With HSE06, we obtain for a Ga vacancy near the interface of Al2O3 on In0.5Ga0.5As(001) with As surface termination (5.4 Å toward the In0.5Ga0.5As interior from interface 2, at the lower, As-terminated (001) face of In0.5Ga0.5As against Al2O3, 4 As neighbour shell) (remark: one site in one model) a total spin magnetic moment (q = -3) of 0.00 μ_B and a smallest As-As interatomic distance across the vacant site (charge state -3) of 3.49 Å.
Calculations on the reaction SiH2Br2* → SiHBr2* + H* on Si-terminated HfSi(210) (axes b < c < a) with RPBE//rev-vdW-DF2 (remark: not checked against measurements) yield a reaction energy relative to isolated adsorbed species, without coadsorbate interactions of -0.13 eV.